With DFT (r2SCAN), we obtain for tetragonal Nb5S4 (space group I4/m) a room-temperature resistivity of 102 μΩ cm.